At the SevenNet-0+D3(BJ) (machine-learned potential) level, As substituting for Te in Na3TeF (space group R-3m) (1 in 7) shows a substitutional energy of 1.7 eV.
At the HSE06 hybrid DFT level, Au_Zn (12-fold site) in Zn3Zr3N (space group Fd-3m) (1 in 12) shows a substitutional energy of -0.5 eV.
At the DFT (PBEsol) level, Mn_Fe in barium iron tantalate (space group Fm-3m) (1 in 4) (remark: not the ground state) shows a substitutional energy of -1.2 eV.
According to r2SCAN meta-GGA, In_Al (3-fold site) in Al5Ba3 (space group P63/mmc) (1 in 20) has a substitutional energy of -0.5 eV.
At the DFT-LDA level, Se_As in ordered In0.25Ga0.75P0.5As0.5 (space group Amm2) (1 in 8) (remark: doubtful: it includes the strain energy of another functional's geometry) shows a substitutional energy of 0.2 eV.
According to r2SCAN meta-GGA, Pb_Al (site 4 of 4) in Al5Mn (space group P21/m) (1 in 30) has a substitutional energy of 1.3 eV.
According to r2SCAN meta-GGA, Sb_Sn in BiSnIn3 (space group P-1) (1 in 6) has a substitutional energy of -0.3 eV.
According to DFT (PBEsol), Li_Zn (site 3 of 3) in Zn3Hg3S4Se2 (space group Pmm2) (1 in 6) has a substitutional energy of 0.0 eV.